Calculated properties

We ran r²SCAN on In3IrMg3Rh2 [P-62m] and found that its resistivity times mean free path along worst axis is 19.1 ×10⁻¹⁶ Ω m². We ran r2SCAN+U on LaO6Pu2 [Cm] and found that its mean Bader basin volume (La) is 17.1 Å³, its mean Bader basin volume (Pu) is 15.1 Å³ and its mean Bader basin volume (O) is 12.6 Å³. We ran r²SCAN on CrMo14Nb [P4/mmm] and found that its formation energy is 0.0 eV per atom. When Cr2O9P2Zn [Pnma] is calculated with r2SCAN+U, the nearest neighbours (P–O) is 1.49 Å, the nearest neighbours (Cr–O) is 1.91 Å and the nearest neighbours (Zn–O) is 2.02 Å. We ran r2SCAN+rVV10 on FeI12La6Na [R-3] and found that its net magnetic moment is 0.0 μB per atom. When CaK3O6Pu2 [C2/m] is calculated with r²SCAN, the site moments (Pu) is 4.01 μB. We ran r²SCAN on BaNi3As3 [Pm-3n] and found that its plasma frequency is 3.77 eV, its rms Fermi velocity is 3.83 ×10⁵ m/s and its resistivity times mean free path is 14.8 ×10⁻¹⁶ Ω m². When Au2YZn4 [Cmmm] is calculated with r²SCAN, the field gradient Vzz (Y) is 6.78 ×10²¹ V/m² and the field gradient's asymmetry (Y) is 0.08.